We ran r²SCAN on the aluminum–vacancy complex (Al_Ga–V_O) in monoclinic gallium oxide (CN(Ga site) = 6 O at 2.00 Å on average, CN(O site) = 3 Ga at 1.87 Å on average, total moment 1 μ_B in the +1 charge state and 0 μ_B in the 0 charge state, using the metastable structure of the +1 charge state) (remark: one charge is never the lowest (negative U); the pair isn't bound at some charges; the host also self-traps holes; such barriers missed their lab check, and real ones can be far lower) and found that its ΔEb for h⁺ capture (Marcus), initial charge state 0 is 0.00 eV.
We ran DD-r2SCAN on the platinum–antimony complex (Pt_Si–Sb_Si) in silicon (total magnetic moment 1 μB for q = 0 and 0 μB for q = -1) (remark: the spin is unsure; the carrier changes its orbital on the way; such barriers missed their lab check, and real ones can be far lower) and found that its Marcus barrier for electron capture in charge state 0 is 0.00 eV and its ΔEb for h⁺ capture (Marcus), initial charge state -1 is 0.81 eV.